DFT results

According to r²SCANh, kyawthuite (bismuth antimonate) [#15] has a calculated E_gap of 4.30 eV.
According to G0W0@r²SCAN, plus r²SCAN's shift by spin-orbit coupling, SrSeO4 [P21/c] (on the r2SCAN structure) has a calculated E_gap of 7.39 eV.